CaYCo2Si4 (Amm2) by DFT-r2SCAN => colour CIELAB (L*) 68, colour CIELAB (a*) 9, colour CIELAB (b*) -2, colour CIELAB (C*) 9
CrCo2Rh (I-4m2) by DFT-r2SCAN => colour CIELAB (L*) 84, colour CIELAB (a*) -3, colour CIELAB (b*) 3, colour CIELAB (C*) 4
ScHfRuRh (F-43m) by DFT-r2SCAN => colour CIELAB (L*) 73, colour CIELAB (a*) 0.00, colour CIELAB (b*) 8, colour CIELAB (C*) 8
In2Sn (Fm-3m) by DFT-r2SCAN => colour CIELAB (L*) 84, colour CIELAB (a*) 4, colour CIELAB (b*) -9, colour CIELAB (C*) 10
Ba3Ca2Bi4 (C2/m) by r²SCAN+rVV10 => colour CIELAB (L*) 71, colour CIELAB (a*) -2, colour CIELAB (b*) 0.00, colour CIELAB (C*) 2
SrAgSn2 (Cmcm) by DFT-r2SCAN => colour CIELAB (L*) 77, colour CIELAB (a*) -1, colour CIELAB (b*) -1, colour CIELAB (C*) 2
Pd6As2Se (C2/m) by DFT-r2SCAN => colour CIELAB (L*) 79, colour CIELAB (a*) 1, colour CIELAB (b*) 4, colour CIELAB (C*) 4
ordered Ba0.5Sr0.5Mg (P4/mmm) by DFT-r2SCAN => colour CIELAB (L*) 79, colour CIELAB (a*) -4, colour CIELAB (b*) 0.00, colour CIELAB (C*) 4
Cu2InSn (Pmm2) by DFT-r2SCAN => colour CIELAB (L*) 90, colour CIELAB (a*) -2, colour CIELAB (b*) 1, colour CIELAB (C*) 2
Ti5Nb5Si6 (Amm2) by DFT-r2SCAN => colour CIELAB (L*) 79, colour CIELAB (a*) -1, colour CIELAB (b*) 4, colour CIELAB (C*) 4
YPt6B2 (P6/mmm) by DFT-r2SCAN => colour CIELAB (L*) 78, colour CIELAB (a*) -4, colour CIELAB (b*) -4, colour CIELAB (C*) 6
CeY3Ru3 (R3m) by DFT-r2SCAN => colour CIELAB (L*) 78, colour CIELAB (a*) 1, colour CIELAB (b*) 2, colour CIELAB (C*) 2